DFT results

Measurements on MnSi (P213) find a saturation magnetisation of 0.205 T (B20, bulk). We ran r2SCAN on B20 MnSi and found that its magnetisation is 1.00 T and its spin polarisation at Fermi level is -67 %.

In the lab, Fe3O4 (Fd-3m) shows a saturation magnetisation of 0.603 T (bulk value). When orthorhombic Fe₃O₄ (iron oxide) (Imma, no. 74) is calculated with r2SCAN, the magnetisation is 0.64 T and the spin polarisation at Fermi level is -100 %.

In experiments on Sr2IrO4 (I41/acd), the saturation moment per atom is 0.0071 μB (polycrystal, 5 K, weak ferromagnet, moment at 70 kOe, vibrating sample magnetometer). When tetragonal Sr₂IrO₄ (strontium iridium oxide) (I4/mmm, no. 139) is calculated with r2SCAN, the magnetisation is 0.11 T and the spin polarisation at Fermi level is -64 %.

When tetragonal GaCrSnO₆ (gallium chromium tin oxide) (P4₂nm, no. 102) is calculated with r2SCAN+U, the magnetisation is 0.12 T and the spin polarisation at Fermi level is 100 %.